DFT results

strontium cobalt vanadate (I41cd)
functional: r²SCAN+U and HSE06
centre of the most intense infrared absorption band: 764 cm-1
highest infrared intensity among the vibrational modes: 4395 km/mol
sum of IR intensities: 10220 km/mol
highest polar LO phonon frequency: 919 cm-1

Cu2CdSiTe2Se2 (Fmm2), conduction electrons
functional: HSE06 + SOC
thermoelectric power at 600 K and a carrier density of 1e+18 cm⁻³: -430 μV K⁻¹
thermoelectric power at 600 K and a carrier density of 1e+19 cm⁻³: -241 μV K⁻¹
thermoelectric power at 600 K and a carrier density of 1e+20 cm⁻³: -94 μV K⁻¹